Computed values

Q: What does DD-RSH-CAM give for I_Se in As1 Ge1 Se1 (Pnna) (remark: this method missed its lab check)?
A: The most positive stable charge state is 1 e and the lower limit of the stable charge states is -1 e.

Task: estimate the DD-RSH-CAM result for Zn_Ge in zinc blende Ge₀.₅Si₀.₅ (F4̄3m) (remark: a further charge may be stable).
Answer: most positive stable charge state 0.00 e and lower limit of the stable charge states -2 e

Q: What does r2SCAN with HSE06 band edges give for Ca_Ta in B-Ta₂O₅ (C2/c) (remark: a further charge may be stable)?
A: The most positive stable charge state is 0.00 e and the lower limit of the stable charge states is -3 e.

Q: What does r2SCAN+rVV10 with HSE06 band edges give for Cr_Cd in wurtzite CdSe (remark: a charge may not be stable; this method missed its lab check)?
A: The most positive stable charge state is 2 e.

Task: estimate the DD-RSH-CAM result for Au_Hf in ordered Hf₀.₅Zr₀.₅O₂ (P1̄) (ordered alloy).
Answer: most positive stable charge state 1 e and lower limit of the stable charge states -3 e

Task: estimate the r2SCAN with HSE06 band edges result for interstitial W in HfO2 (Pca21) (remark: a lower state may be missing; a further charge may be stable).
Answer: most positive stable charge state 6 e and lower limit of the stable charge states 0.00 e

Q: What does r2SCAN with HSE06 band edges give for Cr on Al's site in MgAl2O4 spinel (Fd-3m) (remark: a further charge may be stable; the carriers may be the host's own; a charge may not be stable; this method missed its lab check)?
A: The most positive stable charge state is 2 e.

Task: estimate the r2SCAN with HSE06 band edges result for B on Se's site in zinc-blende ZnSe (F-43m).
Answer: most positive stable charge state 1 e and lower limit of the stable charge states -2 e

Q: What does DD-RSH-CAM give for P_N in ordered Ga₀.₁₂₅Al₀.₈₇₅N (Cm) (ordered alloy, Wyckoff position 2a, neighbors: 3 Al + 1 Ga, mean distance 1.91 Å) (remark: a further charge may be stable)?
A: The most positive stable charge state is 6 e and the lower limit of the stable charge states is 0.00 e.

Task: estimate the r2SCAN+rVV10 with HSE06 band edges result for Mg on Sb's site in rhombohedral Sb2Te3 (R-3m) (remark: this method missed its lab check).
Answer: most positive stable charge state 0.00 e and lower limit of the stable charge states -1 e

Q: What does DD-RSH-CAM give for Cuᵢ in β-SiC (remark: a lower state may be missing; this method missed its lab check)?
A: The most positive stable charge state is 1 e and the lower limit of the stable charge states is 0.00 e.

Task: estimate the r2SCAN+rVV10 with HSE06 band edges result for Be_W in 2H-WS₂.
Answer: most positive stable charge state 0.00 e